Relaxed structures from a DFT study of AlH(CH3)2 adsorbed on Al-terminated θ-CuAl2(001) precovered with 2.2 Me-amd per nm²

They can include metastable forms and reference structures, such as a clean host or a free molecule. Learned potentials proposed many of the starting structures, and made any amorphous part.

A slab (Al81C18Cu30H43N8), relaxed in rev-vdW-DF2 with the first 60 atoms held:
180
Lattice="13.5152 0 0 0 13.5152 0 0 0 27.5" pbc="T T F"
Al 2.275 0.068 6
Al 5.474 0.428 6
Al 13.447 2.275 6
Al 3.131 2.635 6
Al 7.681 2.771 6
Al 10.88 3.131 6
Al 5.338 4.978 6
Al 8.537 5.338 6
Al 13.087 5.474 6
Al 2.771 5.834 6
Al 10.744 7.681 6
Al 0.428 8.041 6
Al 4.978 8.177 6
Al 8.177 8.537 6
Al 2.635 10.384 6
Al 5.834 10.744 6
Al 10.384 10.88 6
Al 0.068 11.24 6
Al 8.041 13.087 6
Al 11.24 13.447 6
Cu 0 0 7.218
Cu 9.461 1.352 7.218
Cu 5.406 2.703 7.218
Cu 1.352 4.055 7.218
Cu 10.812 5.406 7.218
Cu 6.758 6.758 7.218
Cu 2.703 8.109 7.218
Cu 12.164 9.461 7.218
Cu 8.109 10.812 7.218
Cu 4.055 12.164 7.218
Al 3.987 0.924 8.435
Al 7.186 1.284 8.435
Al 11.736 1.419 8.435
Al 1.419 1.779 8.435
Al 9.393 3.627 8.435
Al 12.591 3.987 8.435
Al 3.627 4.122 8.435
Al 6.826 4.482 8.435
Al 1.284 6.33 8.435
Al 4.482 6.69 8.435
Al 9.033 6.826 8.435
Al 12.232 7.186 8.435
Al 6.69 9.033 8.435
Al 9.889 9.393 8.435
Al 0.924 9.529 8.435
Al 4.122 9.889 8.435
Al 12.096 11.736 8.435
Al 1.779 12.096 8.435
Al 6.33 12.232 8.435
Al 9.529 12.591 8.435
Cu 0 0 9.653
Cu 9.461 1.352 9.653
Cu 5.406 2.703 9.653
Cu 1.352 4.055 9.653
Cu 10.812 5.406 9.653
Cu 6.758 6.758 9.653
Cu 2.703 8.109 9.653
Cu 12.164 9.461 9.653
Cu 8.109 10.812 9.653
Cu 4.055 12.164 9.653
Al 11.229 13.389 10.737
Al 2.268 0.067 10.807
Al 5.475 0.44 10.797
Al 3.105 2.632 10.827
Al 7.644 2.772 10.837
Al 10.875 3.125 10.813
Al 5.314 4.976 10.798
Al 8.514 5.32 10.796
Al 13.109 5.519 10.761
Al 2.768 5.81 10.836
Al 10.714 7.689 10.828
Al 0.444 8.03 10.781
Al 5.005 8.197 10.787
Al 8.162 8.535 10.848
Al 2.648 10.392 10.838
Al 5.849 10.753 10.841
Al 10.395 10.879 10.766
Al 0.09 11.246 10.832
Al 8.025 13.097 10.817
Al 13.445 2.265 10.852
Cu 1.324 4.044 12.13
Cu 10.775 5.466 12.144
Cu 2.727 8.079 12.129
Cu 12.196 9.464 12.125
Cu 13.506 13.506 12.132
Cu 9.367 1.327 12.154
Cu 5.328 2.749 12.156
Cu 6.769 6.718 12.15
Cu 8.09 10.844 12.158
Cu 4.043 12.128 12.171
Al 9.202 3.704 12.946
Al 3.8 0.953 12.968
Al 11.653 1.406 12.985
Al 12.528 3.984 12.99
Al 4.449 6.52 12.956
Al 12.512 7.106 13.009
Al 9.891 9.31 12.953
Al 1.016 9.624 12.958
Al 4.432 9.763 13.037
Al 9.855 12.479 12.988
Al 6.414 12.555 13.018
Al 1.29 1.798 13.269
Al 8.974 6.767 13.283
Al 1.796 12.214 13.311
Al 7.155 1.618 13.413
Al 3.487 4 13.363
Al 6.618 4.505 13.362
Al 1.532 6.197 13.391
Al 6.975 8.894 13.412
Al 12.425 11.655 13.41
H 0.799 1.959 14.97
H 10.29 5.326 15.222
N 8.905 6.888 15.236
N 7.285 2.078 15.318
Al 12.688 2.451 15.345
N 3.122 3.979 15.296
N 6.53 4.295 15.312
N 2.014 6.04 15.287
N 7.511 8.766 15.302
N 12.933 11.427 15.292
N 1.619 12.235 15.261
H 3.652 12.722 15.311
H 8.301 0.247 15.412
H 4.258 2.228 15.445
H 5.987 6.314 15.399
H 1.516 8.07 15.371
H 11.139 10.352 15.371
H 6.518 10.607 15.404
H 11.452 0.121 15.83
C 2.518 4.985 15.947
C 8.302 7.873 15.916
C 0.544 11.789 15.928
C 6.917 3.191 15.969
H 13.107 5.004 16.045
C 9.791 5.975 15.956
C 2.839 12.516 16.022
C 7.852 0.975 16.104
C 3.612 2.848 16.083
C 6.122 5.468 16.088
C 1.637 7.224 16.066
C 7.012 9.9 16.087
C 11.892 10.748 16.071
C 11.812 0.992 16.395
H 2.781 2.208 16.433
C 12.738 4.076 16.504
H 10.582 6.501 16.517
H 5.161 5.306 16.603
H 0.676 7.094 16.598
H 12.291 9.891 16.64
H 7.824 10.445 16.598
H 3.153 11.659 16.642
H 7.08 0.436 16.685
H 9.239 5.318 16.655
H 2.729 13.402 16.672
H 8.646 1.312 16.788
H 6.877 5.765 16.834
H 2.416 7.505 16.794
H 6.259 9.594 16.836
H 11.369 11.433 16.763
H 10.95 1.438 16.922
H 11.711 4.255 16.863
H 4.205 3.165 16.957
H 12.519 0.634 17.167
H 13.351 3.855 17.395
C 8.562 8.025 17.396
C 0.628 11.629 17.427
C 6.981 3.191 17.48
C 2.432 4.947 17.456
H 9.388 8.741 17.559
H 1.076 10.652 17.683
H 8.019 3.358 17.819
H 2.266 3.923 17.813
H 1.611 5.568 17.825
H 6.664 2.222 17.886
H 6.356 3.971 17.924
H 3.366 5.31 17.918
H 8.852 7.079 17.863
H 7.683 8.417 17.92
H 13.156 11.679 17.896
H 1.26 12.404 17.875

A slab (Al81C18Cu30H43N8), relaxed in rev-vdW-DF2 with the first 60 atoms held:
180
Lattice="13.5152 0 0 0 13.5152 0 0 0 27.5" pbc="T T F"
Al 2.275 0.068 6
Al 5.474 0.428 6
Al 13.447 2.275 6
Al 3.131 2.635 6
Al 7.681 2.771 6
Al 10.88 3.131 6
Al 5.338 4.978 6
Al 8.537 5.338 6
Al 13.087 5.474 6
Al 2.771 5.834 6
Al 10.744 7.681 6
Al 0.428 8.041 6
Al 4.978 8.177 6
Al 8.177 8.537 6
Al 2.635 10.384 6
Al 5.834 10.744 6
Al 10.384 10.88 6
Al 0.068 11.24 6
Al 8.041 13.087 6
Al 11.24 13.447 6
Cu 0 0 7.218
Cu 9.461 1.352 7.218
Cu 5.406 2.703 7.218
Cu 1.352 4.055 7.218
Cu 10.812 5.406 7.218
Cu 6.758 6.758 7.218
Cu 2.703 8.109 7.218
Cu 12.164 9.461 7.218
Cu 8.109 10.812 7.218
Cu 4.055 12.164 7.218
Al 3.987 0.924 8.435
Al 7.186 1.284 8.435
Al 11.736 1.419 8.435
Al 1.419 1.779 8.435
Al 9.393 3.627 8.435
Al 12.591 3.987 8.435
Al 3.627 4.122 8.435
Al 6.826 4.482 8.435
Al 1.284 6.33 8.435
Al 4.482 6.69 8.435
Al 9.033 6.826 8.435
Al 12.232 7.186 8.435
Al 6.69 9.033 8.435
Al 9.889 9.393 8.435
Al 0.924 9.529 8.435
Al 4.122 9.889 8.435
Al 12.096 11.736 8.435
Al 1.779 12.096 8.435
Al 6.33 12.232 8.435
Al 9.529 12.591 8.435
Cu 0 0 9.653
Cu 9.461 1.352 9.653
Cu 5.406 2.703 9.653
Cu 1.352 4.055 9.653
Cu 10.812 5.406 9.653
Cu 6.758 6.758 9.653
Cu 2.703 8.109 9.653
Cu 12.164 9.461 9.653
Cu 8.109 10.812 9.653
Cu 4.055 12.164 9.653
Al 3.138 2.591 10.746
Al 2.56 10.376 10.721
Al 2.276 0.056 10.838
Al 5.471 0.403 10.809
Al 7.704 2.82 10.797
Al 10.918 3.144 10.774
Al 5.311 5.008 10.77
Al 13.123 5.543 10.786
Al 2.761 5.845 10.818
Al 10.761 7.699 10.81
Al 4.969 8.183 10.82
Al 8.208 8.551 10.761
Al 5.812 10.76 10.828
Al 0.005 11.225 10.832
Al 8.027 13.089 10.78
Al 11.223 13.369 10.821
Al 13.473 2.261 10.855
Al 8.552 5.385 10.882
Al 0.414 8.053 10.885
Al 10.354 10.859 10.87
Cu 9.462 1.341 12.109
Cu 5.425 2.67 12.098
Cu 1.376 4.048 12.105
Cu 10.825 5.495 12.144
Cu 2.663 8.083 12.148
Cu 8.047 10.905 12.143
Cu 4.011 12.181 12.129
Cu 6.746 6.774 12.156
Cu 12.097 9.413 12.212
Cu 0.04 13.506 12.234
Al 7.145 1.097 12.908
Al 3.729 4.22 12.906
Al 1.71 11.676 12.943
Al 11.724 1.52 13.022
Al 1.787 1.748 13.015
Al 12.585 3.98 13.007
Al 9.143 7.241 13.003
Al 6.613 9.084 12.978
Al 4.093 9.877 13.013
Al 9.382 3.659 13.067
Al 6.863 4.466 13.072
Al 12.393 7.082 13.233
Al 12.034 11.699 13.166
Al 4.512 6.806 13.304
Al 9.442 12.665 13.271
Al 4.281 0.817 13.386
Al 1.642 6.18 13.391
Al 0.767 9.21 13.442
Al 6.178 12.116 13.368
Al 9.837 9.839 13.488
H 12.567 11.869 14.845
Al 0.047 13.347 14.828
H 10.916 5.663 15.142
H 8.979 1.202 15.161
H 0.582 4.51 15.241
N 12.399 7.135 15.209
N 9.232 12.641 15.216
N 4.798 0.708 15.273
H 4.475 2.771 15.321
N 2.219 5.816 15.264
N 4.342 6.809 15.261
H 6.293 7.559 15.335
N 0.6 8.722 15.335
N 5.802 12.114 15.301
N 9.738 10.364 15.388
H 2.246 9.996 15.549
H 6.851 10.314 15.49
H 10.33 8.395 15.647
H 2.496 12.435 15.586
H 11.467 1.402 15.666
C 8.916 0.385 15.894
C 3.336 6.201 15.906
C 11.535 6.168 15.897
C 13.254 7.879 15.928
C 5.23 13.145 15.943
C 12.47 1.076 15.976
C 4.508 1.928 16.03
C 1.349 4.856 15.952
C 5.533 7.175 16.031
C 9.463 11.551 15.956
C 1.615 12.935 16.014
H 13.061 1.992 16.149
C 6.184 10.946 16.093
C 1.606 9.364 16.183
H 7.886 0.382 16.294
H 1.899 3.96 16.286
C 10.04 9.243 16.275
H 1.946 0.386 16.434
H 12.109 5.389 16.427
H 5.306 10.329 16.364
H 3.531 1.89 16.546
H 5.977 6.313 16.558
H 10.85 6.643 16.62
H 9.62 0.618 16.708
H 2.255 8.623 16.683
H 5.297 2.151 16.768
H 0.824 5.291 16.819
H 5.323 7.97 16.768
H 12.363 0.555 16.949
H 9.161 8.925 16.867
H 1.16 10.021 16.948
H 1.244 12.32 16.854
H 10.873 9.462 16.965
H 6.719 11.218 17.017
C 3.51 5.86 17.368
C 13.284 7.785 17.435
C 5.064 13.077 17.444
H 4.123 4.946 17.471
C 9.451 11.659 17.464
H 4.672 12.093 17.735
H 4.364 0.32 17.806
H 12.523 7.109 17.833
H 0.755 7.444 17.786
H 10.469 11.884 17.828
H 8.793 12.462 17.809
H 2.556 5.677 17.869
H 4.035 6.66 17.903
H 13.126 8.782 17.875
H 9.13 10.725 17.938
H 6.026 13.215 17.967

A slab (Al81C18Cu30H43N8), relaxed in rev-vdW-DF2 with the first 60 atoms held:
180
Lattice="13.5152 0 0 0 13.5152 0 0 0 27.5" pbc="T T F"
Al 2.275 0.068 6
Al 5.474 0.428 6
Al 13.447 2.275 6
Al 3.131 2.635 6
Al 7.681 2.771 6
Al 10.88 3.131 6
Al 5.338 4.978 6
Al 8.537 5.338 6
Al 13.087 5.474 6
Al 2.771 5.834 6
Al 10.744 7.681 6
Al 0.428 8.041 6
Al 4.978 8.177 6
Al 8.177 8.537 6
Al 2.635 10.384 6
Al 5.834 10.744 6
Al 10.384 10.88 6
Al 0.068 11.24 6
Al 8.041 13.087 6
Al 11.24 13.447 6
Cu 0 0 7.218
Cu 9.461 1.352 7.218
Cu 5.406 2.703 7.218
Cu 1.352 4.055 7.218
Cu 10.812 5.406 7.218
Cu 6.758 6.758 7.218
Cu 2.703 8.109 7.218
Cu 12.164 9.461 7.218
Cu 8.109 10.812 7.218
Cu 4.055 12.164 7.218
Al 3.987 0.924 8.435
Al 7.186 1.284 8.435
Al 11.736 1.419 8.435
Al 1.419 1.779 8.435
Al 9.393 3.627 8.435
Al 12.591 3.987 8.435
Al 3.627 4.122 8.435
Al 6.826 4.482 8.435
Al 1.284 6.33 8.435
Al 4.482 6.69 8.435
Al 9.033 6.826 8.435
Al 12.232 7.186 8.435
Al 6.69 9.033 8.435
Al 9.889 9.393 8.435
Al 0.924 9.529 8.435
Al 4.122 9.889 8.435
Al 12.096 11.736 8.435
Al 1.779 12.096 8.435
Al 6.33 12.232 8.435
Al 9.529 12.591 8.435
Cu 0 0 9.653
Cu 9.461 1.352 9.653
Cu 5.406 2.703 9.653
Cu 1.352 4.055 9.653
Cu 10.812 5.406 9.653
Cu 6.758 6.758 9.653
Cu 2.703 8.109 9.653
Cu 12.164 9.461 9.653
Cu 8.109 10.812 9.653
Cu 4.055 12.164 9.653
Al 2.302 0.139 10.724
Al 5.527 0.428 10.771
Al 13.374 2.284 10.769
Al 3.131 2.679 10.843
Al 7.655 2.773 10.844
Al 10.844 3.124 10.818
Al 5.32 4.973 10.796
Al 8.522 5.317 10.796
Al 13.086 5.455 10.827
Al 2.759 5.808 10.822
Al 10.711 7.673 10.82
Al 0.434 7.983 10.769
Al 5.003 8.179 10.78
Al 8.165 8.536 10.841
Al 5.869 10.731 10.825
Al 10.397 10.933 10.808
Al 0.088 11.222 10.813
Al 8.066 13.092 10.805
Al 2.665 10.352 10.891
Al 11.208 13.458 10.883
Cu 13.459 0.009 12.108
Cu 1.313 4.036 12.113
Cu 12.196 9.42 12.098
Cu 9.385 1.364 12.168
Cu 5.349 2.738 12.156
Cu 10.8 5.437 12.151
Cu 6.775 6.708 12.15
Cu 2.726 8.069 12.154
Cu 8.117 10.841 12.184
Cu 4.122 12.089 12.154
Al 4.431 6.475 12.941
Al 3.917 0.873 12.989
Al 1.428 1.724 12.994
Al 9.211 3.719 12.987
Al 12.488 3.747 13.003
Al 12.519 7.086 13.015
Al 9.903 9.266 12.954
Al 4.51 9.714 13.02
Al 1.802 12.124 12.982
Al 6.46 12.578 13.007
Al 0.961 9.498 13.069
Al 12.135 11.677 13.092
Al 9.543 12.643 13.226
Al 8.99 6.717 13.308
Al 11.585 1.248 13.371
Al 3.483 3.96 13.363
Al 6.619 4.52 13.368
Al 1.54 6.157 13.398
Al 7.177 1.673 13.471
Al 7.04 8.841 13.451
H 12.541 11.706 14.787
H 8.667 10.901 15.133
H 10.502 5.424 15.222
N 9.848 12.62 15.173
N 11.454 0.808 15.276
N 3.032 3.793 15.265
N 6.388 4.362 15.308
N 1.865 5.821 15.303
H 5.885 6.392 15.337
N 8.942 6.817 15.267
H 4.269 2.114 15.443
N 7.067 2.122 15.396
N 7.391 8.57 15.375
Al 0.43 10.912 15.38
H 13.059 2.139 15.455
H 1.326 7.824 15.541
H 7.746 0.167 15.611
H 6.096 10.202 15.6
H 1.725 13.19 15.815
C 2.298 4.709 15.913
C 9.215 11.501 15.872
C 10.697 13.393 15.872
C 3.487 2.626 16.022
C 6.683 3.256 16.003
C 5.92 5.543 16.035
C 9.896 5.954 15.971
C 8.224 7.699 15.974
C 12.416 1.535 16.113
C 1.356 6.906 16.144
H 12.447 8.867 16.111
H 2.68 1.892 16.195
C 6.578 9.441 16.232
C 7.397 0.982 16.253
C 1.582 12.235 16.346
H 4.899 5.402 16.432
H 9.955 10.839 16.358
H 0.326 6.728 16.501
H 2.587 11.809 16.515
H 9.386 5.188 16.584
H 10.588 6.526 16.613
C 13.041 9.635 16.632
H 8.486 11.837 16.631
H 13.062 0.855 16.691
H 5.765 8.881 16.732
H 6.517 0.607 16.808
H 11.919 2.239 16.806
H 6.591 5.822 16.862
H 8.199 1.215 16.975
H 3.918 2.907 16.997
H 2.009 7.1 17.012
H 7.169 9.962 17
H 12.346 10.236 17.247
H 0.217 9.133 17.327
H 1.149 12.458 17.339
C 1.945 4.471 17.365
C 10.833 13.2 17.364
C 6.622 3.277 17.515
H 1.703 3.413 17.53
C 8.376 7.747 17.478
H 11.743 12.621 17.595
H 1.082 5.072 17.669
H 9.089 8.543 17.757
H 9.98 12.668 17.795
H 10.928 0.652 17.873
H 6.225 2.336 17.913
H 7.639 3.397 17.928
H 6.007 4.095 17.898
H 8.758 6.806 17.883
H 2.783 4.722 18.037
H 7.423 7.971 17.972

A slab (Al81C18Cu30H43N8), relaxed in rev-vdW-DF2 with the first 60 atoms held:
180
Lattice="13.5152 0 0 0 13.5152 0 0 0 27.5" pbc="T T F"
Al 2.275 0.068 6
Al 5.474 0.428 6
Al 13.447 2.275 6
Al 3.131 2.635 6
Al 7.681 2.771 6
Al 10.88 3.131 6
Al 5.338 4.978 6
Al 8.537 5.338 6
Al 13.087 5.474 6
Al 2.771 5.834 6
Al 10.744 7.681 6
Al 0.428 8.041 6
Al 4.978 8.177 6
Al 8.177 8.537 6
Al 2.635 10.384 6
Al 5.834 10.744 6
Al 10.384 10.88 6
Al 0.068 11.24 6
Al 8.041 13.087 6
Al 11.24 13.447 6
Cu 0 0 7.218
Cu 9.461 1.352 7.218
Cu 5.406 2.703 7.218
Cu 1.352 4.055 7.218
Cu 10.812 5.406 7.218
Cu 6.758 6.758 7.218
Cu 2.703 8.109 7.218
Cu 12.164 9.461 7.218
Cu 8.109 10.812 7.218
Cu 4.055 12.164 7.218
Al 3.987 0.924 8.435
Al 7.186 1.284 8.435
Al 11.736 1.419 8.435
Al 1.419 1.779 8.435
Al 9.393 3.627 8.435
Al 12.591 3.987 8.435
Al 3.627 4.122 8.435
Al 6.826 4.482 8.435
Al 1.284 6.33 8.435
Al 4.482 6.69 8.435
Al 9.033 6.826 8.435
Al 12.232 7.186 8.435
Al 6.69 9.033 8.435
Al 9.889 9.393 8.435
Al 0.924 9.529 8.435
Al 4.122 9.889 8.435
Al 12.096 11.736 8.435
Al 1.779 12.096 8.435
Al 6.33 12.232 8.435
Al 9.529 12.591 8.435
Cu 0 0 9.653
Cu 9.461 1.352 9.653
Cu 5.406 2.703 9.653
Cu 1.352 4.055 9.653
Cu 10.812 5.406 9.653
Cu 6.758 6.758 9.653
Cu 2.703 8.109 9.653
Cu 12.164 9.461 9.653
Cu 8.109 10.812 9.653
Cu 4.055 12.164 9.653
Al 11.229 13.39 10.738
Al 2.269 0.067 10.808
Al 5.474 0.441 10.797
Al 3.105 2.633 10.827
Al 7.644 2.772 10.837
Al 10.875 3.125 10.813
Al 5.314 4.977 10.798
Al 8.514 5.321 10.796
Al 13.109 5.52 10.76
Al 2.768 5.81 10.836
Al 10.714 7.689 10.828
Al 0.444 8.031 10.781
Al 5.005 8.198 10.787
Al 8.162 8.536 10.848
Al 2.649 10.392 10.838
Al 5.849 10.754 10.842
Al 10.395 10.88 10.766
Al 0.09 11.246 10.832
Al 8.024 13.098 10.817
Al 13.446 2.266 10.852
Cu 1.325 4.046 12.131
Cu 10.775 5.466 12.144
Cu 2.728 8.081 12.129
Cu 12.196 9.464 12.124
Cu 13.507 13.507 12.132
Cu 9.367 1.328 12.154
Cu 5.328 2.75 12.156
Cu 6.77 6.719 12.15
Cu 8.09 10.845 12.157
Cu 4.042 12.129 12.172
Al 9.202 3.704 12.946
Al 3.801 0.954 12.969
Al 11.653 1.406 12.987
Al 12.528 3.985 12.989
Al 4.45 6.522 12.955
Al 12.513 7.107 13.009
Al 9.891 9.311 12.952
Al 1.015 9.624 12.958
Al 4.434 9.764 13.038
Al 9.852 12.48 12.988
Al 6.414 12.557 13.018
Al 1.292 1.799 13.269
Al 8.975 6.768 13.282
Al 1.795 12.213 13.311
Al 7.155 1.62 13.414
Al 3.487 4.003 13.364
Al 6.619 4.507 13.361
Al 1.533 6.2 13.39
Al 6.977 8.895 13.413
Al 12.423 11.656 13.407
H 0.801 1.961 14.97
H 10.288 5.322 15.222
N 8.909 6.889 15.235
N 7.281 2.08 15.319
Al 12.693 2.46 15.345
N 3.123 3.986 15.298
N 6.531 4.299 15.311
N 2.019 6.048 15.286
N 7.519 8.771 15.302
N 12.928 11.431 15.289
N 1.613 12.238 15.26
H 3.65 12.712 15.314
H 8.291 0.245 15.418
H 4.253 2.231 15.449
H 5.994 6.319 15.394
H 1.524 8.08 15.366
H 11.142 10.341 15.369
H 6.533 10.615 15.4
H 11.492 0.117 15.847
C 2.523 4.995 15.947
C 8.311 7.878 15.916
C 0.535 11.799 15.927
C 6.916 3.195 15.969
H 13.114 5.016 16.035
C 9.796 5.976 15.956
C 2.832 12.521 16.024
C 7.839 0.974 16.108
C 3.611 2.856 16.087
C 6.128 5.474 16.084
C 1.646 7.235 16.062
C 7.03 9.911 16.085
C 11.886 10.754 16.069
C 11.813 1.009 16.402
H 2.78 2.22 16.443
C 12.75 4.088 16.499
H 10.592 6.503 16.509
H 5.165 5.316 16.6
H 0.686 7.108 16.597
H 7.848 10.457 16.585
H 7.062 0.437 16.683
H 9.246 5.326 16.661
H 12.288 9.909 16.655
H 11.352 11.444 16.747
H 3.136 11.67 16.658
H 2.725 13.416 16.662
H 8.629 1.308 16.797
H 6.883 5.77 16.829
H 2.427 7.517 16.788
H 6.282 9.613 16.841
H 10.924 1.448 16.887
H 11.725 4.267 16.865
H 4.209 3.173 16.957
H 12.5 0.688 17.206
H 13.368 3.869 17.387
C 8.58 8.033 17.394
C 0.609 11.658 17.429
C 6.98 3.196 17.48
C 2.441 4.961 17.457
H 9.417 8.738 17.551
H 1.045 10.681 17.702
H 8.018 3.359 17.819
H 2.275 3.94 17.818
H 1.621 5.585 17.826
H 6.657 2.23 17.887
H 6.358 3.98 17.922
H 3.377 5.326 17.915
H 8.858 7.085 17.863
H 7.709 8.439 17.921
H 13.134 11.726 17.889
H 1.245 12.434 17.869

A slab (Al81C18Cu30H43N8), relaxed in rev-vdW-DF2 with the first 60 atoms held:
180
Lattice="13.5152 0 0 0 13.5152 0 0 0 27.5" pbc="T T F"
Al 2.275 0.068 6
Al 5.474 0.428 6
Al 13.447 2.275 6
Al 3.131 2.635 6
Al 7.681 2.771 6
Al 10.88 3.131 6
Al 5.338 4.978 6
Al 8.537 5.338 6
Al 13.087 5.474 6
Al 2.771 5.834 6
Al 10.744 7.681 6
Al 0.428 8.041 6
Al 4.978 8.177 6
Al 8.177 8.537 6
Al 2.635 10.384 6
Al 5.834 10.744 6
Al 10.384 10.88 6
Al 0.068 11.24 6
Al 8.041 13.087 6
Al 11.24 13.447 6
Cu 0 0 7.218
Cu 9.461 1.352 7.218
Cu 5.406 2.703 7.218
Cu 1.352 4.055 7.218
Cu 10.812 5.406 7.218
Cu 6.758 6.758 7.218
Cu 2.703 8.109 7.218
Cu 12.164 9.461 7.218
Cu 8.109 10.812 7.218
Cu 4.055 12.164 7.218
Al 3.987 0.924 8.435
Al 7.186 1.284 8.435
Al 11.736 1.419 8.435
Al 1.419 1.779 8.435
Al 9.393 3.627 8.435
Al 12.591 3.987 8.435
Al 3.627 4.122 8.435
Al 6.826 4.482 8.435
Al 1.284 6.33 8.435
Al 4.482 6.69 8.435
Al 9.033 6.826 8.435
Al 12.232 7.186 8.435
Al 6.69 9.033 8.435
Al 9.889 9.393 8.435
Al 0.924 9.529 8.435
Al 4.122 9.889 8.435
Al 12.096 11.736 8.435
Al 1.779 12.096 8.435
Al 6.33 12.232 8.435
Al 9.529 12.591 8.435
Cu 0 0 9.653
Cu 9.461 1.352 9.653
Cu 5.406 2.703 9.653
Cu 1.352 4.055 9.653
Cu 10.812 5.406 9.653
Cu 6.758 6.758 9.653
Cu 2.703 8.109 9.653
Cu 12.164 9.461 9.653
Cu 8.109 10.812 9.653
Cu 4.055 12.164 9.653
Al 2.251 0.051 10.831
Al 5.507 0.41 10.79
Al 13.403 2.272 10.779
Al 3.103 2.629 10.829
Al 7.687 2.799 10.806
Al 10.884 3.115 10.799
Al 5.293 4.994 10.784
Al 8.551 5.347 10.846
Al 13.086 5.457 10.831
Al 10.727 7.672 10.841
Al 0.432 7.991 10.762
Al 5.002 8.177 10.789
Al 8.186 8.543 10.841
Al 2.616 10.381 10.826
Al 5.84 10.708 10.782
Al 10.408 10.918 10.8
Al 0.064 11.243 10.829
Al 2.756 5.819 10.861
Al 8.075 13.068 10.884
Al 11.233 13.432 10.866
Cu 9.464 1.312 12.133
Cu 5.341 2.731 12.145
Cu 1.328 4.059 12.124
Cu 6.806 6.763 12.105
Cu 2.732 8.07 12.132
Cu 12.193 9.438 12.098
Cu 13.467 13.494 12.14
Cu 10.81 5.422 12.164
Cu 8.117 10.822 12.177
Cu 3.989 12.108 12.16
Al 3.863 0.925 12.971
Al 12.507 3.734 13.018
Al 4.524 6.584 13.021
Al 12.513 7.102 13.019
Al 9.914 9.325 12.986
Al 0.994 9.573 12.959
Al 4.428 9.765 12.999
Al 6.296 12.28 13.045
Al 7.139 1.258 13.066
Al 1.366 1.774 13.061
Al 9.329 3.606 13.056
Al 6.823 4.472 13.077
Al 9.695 12.53 13.221
Al 3.55 4.076 13.299
Al 9.021 6.789 13.28
Al 1.737 12.165 13.295
Al 11.62 1.205 13.386
Al 1.526 6.202 13.395
Al 6.967 8.861 13.431
Al 12.369 11.605 13.361
N 3.232 4.009 15.239
H 10.61 5.65 15.22
N 8.857 6.789 15.224
H 8.222 11.241 15.209
N 1.538 12.227 15.244
N 9.561 12.836 15.165
N 11.357 0.818 15.288
H 4.597 2.431 15.32
N 1.941 5.96 15.302
H 11.16 10.153 15.305
N 12.883 11.343 15.257
H 3.537 12.833 15.321
N 7.24 8.487 15.351
H 1.232 7.92 15.472
H 13.228 1.712 15.562
H 5.959 10.119 15.635
C 10.36 0.133 15.87
C 2.529 4.928 15.922
C 9.852 5.986 15.944
C 8.012 7.55 15.931
C 0.476 11.739 15.902
C 8.582 12.026 15.89
C 3.89 2.949 15.986
C 11.915 10.54 16.009
C 2.724 12.59 16.019
C 1.425 7.057 16.128
C 12.34 1.461 16.163
H 8.001 2.309 16.203
C 6.388 9.297 16.228
H 7.704 12.614 16.21
H 3.185 2.196 16.381
H 9.414 5.083 16.402
H 7.36 3.934 16.476
H 12.386 9.666 16.493
H 11.971 2.409 16.599
H 0.468 6.806 16.622
H 5.534 8.722 16.634
H 10.371 6.571 16.722
H 3.079 11.767 16.664
H 2.552 13.48 16.651
H 5.537 0.079 16.776
H 4.458 3.371 16.85
H 11.375 11.121 16.776
H 9.018 11.525 16.772
H 2.153 7.376 16.893
H 12.665 0.794 16.98
C 7.63 2.992 16.985
H 6.948 9.739 17.069
C 10.138 0.282 17.36
C 2.431 4.799 17.425
C 7.934 7.365 17.429
C 0.565 11.564 17.401
H 9.08 0.146 17.613
H 1.071 10.613 17.647
H 10.448 1.275 17.703
H 8.474 3.226 17.659
H 2.328 3.747 17.72
H 8.3 6.38 17.733
C 5.536 0.411 17.828
H 1.572 5.348 17.821
H 6.901 7.47 17.782
H 3.338 5.184 17.921
H 13.091 11.542 17.87
H 1.148 12.369 17.863
H 10.715 13.052 17.934
Al 6.109 2.284 17.997
H 8.537 8.127 17.954
H 4.538 0.221 18.251
H 6.241 13.267 18.366
H 5.466 3.198 19.151
